We ran GGA-PBEsol on Hf3Ti2N5 [R-3m] and found that its density of states N(E) averaged over approximately EF ± 0.4 eV is 0.360 states/eV per atom.
We ran GGA-PBEsol on neutral Vac_Ni in Ni3RuSi8 [No. 221] (24-atom cell) and found that its density of states N(E) averaged over approximately EF ± 0.4 eV is 0.260 states/eV per atom.
We ran LDA (VWN) on B1 zirconium(IV) carbide and found that its density of states N(E) averaged over approximately EF ± 0.4 eV is 0.160 states/eV per atom.
We ran r²SCAN+D3(BJ) on Ga_Si in Si2CGe [No. 115] (25% Ga) and found that its density of states N(E) averaged over approximately EF ± 0.4 eV is 0.105 states/eV per atom.
When neutral Zr_Nb in Zr2NbMoC4 [No. 12] (32-atom cell) is calculated with r²SCAN, the density of states N(E) averaged over approximately EF ± 0.4 eV is 0.343 states/eV per atom.
When neutral Vac_P in NbPS [No. 71] (30-atom cell) is calculated with GGA-PBE, the density of states N(E) averaged over approximately EF ± 0.4 eV is 0.504 states/eV per atom.
When Bi_Si (site 3 of 3) in TaSiC2 [No. 156] (1 in 9) is calculated with GGA-PBE, the density of states N(E) averaged over approximately EF ± 0.4 eV is 0.299 states/eV per atom.
We ran PBE+D3(BJ) on P_Te in Ti3Se4Te2 [No. 164] (1 in 8) and found that its density of states N(E) averaged over approximately EF ± 0.4 eV is 0.401 states/eV per atom.
When Sc_Hf in HfZr [No. 166] (25% Sc) is calculated with GGA-PBE, the density of states N(E) averaged over approximately EF ± 0.4 eV is 1.510 states/eV per atom.
We ran GGA-PBEsol on MgZnCd3In3 [P1] and found that its density of states N(E) averaged over approximately EF ± 0.4 eV is 0.363 states/eV per atom.
We ran GGA-PBEsol on Bi_Sn (next to 4 Si) in Sn2Ge3Si7 [No. 156] (1 in 6) and found that its density of states N(E) averaged over approximately EF ± 0.4 eV is 0.203 states/eV per atom.
When NbWS3Se [No. 1] is calculated with rVV10, the density of states N(E) averaged over approximately EF ± 0.4 eV is 0.499 states/eV per atom.
When Mo substituting for W in NbWCN [Pmma] (12.5% Mo) is calculated with r²SCAN, the density of states N(E) averaged over approximately EF ± 0.4 eV is 0.225 states/eV per atom.
We ran r²SCAN on TaNb2V3N6 [No. 157] and found that its density of states N(E) averaged over approximately EF ± 0.4 eV is 0.495 states/eV per atom.
When a neutral Zr vacancy in ZrTiN2 [P-6m2] (36-atom cell) is calculated with GGA-PBEsol, the density of states N(E) averaged over approximately EF ± 0.4 eV is 0.311 states/eV per atom.
We ran rSCAN on TaMoS4 [No. 187] and found that its density of states N(E) averaged over approximately EF ± 0.4 eV is 0.321 states/eV per atom.
When a neutral Si interstitial in Zr2CSi [Pmc21] (32-atom cell) is calculated with GGA-PBEsol, the density of states N(E) averaged over approximately EF ± 0.4 eV is 0.382 states/eV per atom.
When PdNiSi [P-62m] is calculated with r²SCAN, the density of states N(E) averaged over approximately EF ± 0.4 eV is 0.262 states/eV per atom.
We ran GGA-PBEsol on Al_Sn in zinc-blende SnGe (25% Al) and found that its density of states N(E) averaged over approximately EF ± 0.4 eV is 0.299 states/eV per atom.
When Fe3CoNi8 [Pmmm] is calculated with GGA-PBEsol, the density of states N(E) averaged over approximately EF ± 0.4 eV is 0.838 states/eV per atom, the spin polarisation of the electronic states near the Fermi level is -53.96 % and the highest spin magnetic moment among all atomic sites is 2.802 μB.
We ran PW91 on CrWN2 [No. 25] (remark: doubtful) and found that its density of states N(E) averaged over approximately EF ± 0.4 eV is 0.669 states/eV per atom.
When a neutral Y interstitial in NaYAsBr [P4/mmm] (32-atom cell) is calculated with GGA-PBE, the density of states N(E) averaged over approximately EF ± 0.4 eV is 0.198 states/eV per atom.
We ran DFT-LDA on HfZrC2 [No. 166] and found that its density of states N(E) averaged over approximately EF ± 0.4 eV is 0.154 states/eV per atom.
When neutral Ga_As in Ga3PAsSb [No. 156] (24-atom cell) is calculated with revPBE, the density of states N(E) averaged over approximately EF ± 0.4 eV is 0.205 states/eV per atom.
We ran DFT-LDA on Ag_Cu in NiCuAl2 [No. 123] (25% Ag) and found that its density of states N(E) averaged over approximately EF ± 0.4 eV is 0.245 states/eV per atom.
We ran TPSS on HfZr4Nb2N7 [No. 12] and found that its density of states N(E) averaged over approximately EF ± 0.4 eV is 0.334 states/eV per atom.
We ran GGA-PBEsol on Al4N3P [No. 156] and found that its density of states N(E) averaged over approximately EF ± 0.4 eV is 0.076 states/eV per atom.
When a neutral Co vacancy in TiCoNi2Si2 [Pmc21] (24-atom cell) is calculated with r²SCAN, the density of states N(E) averaged over approximately EF ± 0.4 eV is 0.677 states/eV per atom.
When As_Si (6-fold site) in NbReSi [No. 157] (1 in 9) is calculated with r²SCAN+SOC, the density of states N(E) averaged over approximately EF ± 0.4 eV is 0.456 states/eV per atom.
When Zn_Ni (10-fold site) in PtNi3Ge2Si2 [No. 38] (1 in 12) is calculated with GGA-PBE, the density of states N(E) averaged over approximately EF ± 0.4 eV is 0.370 states/eV per atom.
We ran DFT-LDA on Cu substituting for Ru (site 2 of 2) in NbRu3 [P4/mmm] (under -1.6% of biaxial strain in the (001) plane, 16.7% Cu) and found that its density of states N(E) averaged over approximately EF ± 0.4 eV is 0.945 states/eV per atom.
When Si5C2Ge2Sn [No. 160] is calculated with GGA-PBEsol, the density of states N(E) averaged over approximately EF ± 0.4 eV is 0.295 states/eV per atom.